First-principles data

ScZrP2 (Fd-3m) / MACE-MPA-0 (machine-learned potential) / formation enthalpy -1.46 eV atom⁻¹
Al1 Ge1 P1 S1 (#156) / r2SCAN+D3(BJ) / cell volume per atom 21.8 Å³ per atom
Ba1 C1 F1 (#12) / BLYP+D3 / conduction-band effective mass 0.91 m₀
CuPt-ordered In2PAs / r2SCAN / cell volume per atom 27.1 Å³ per atom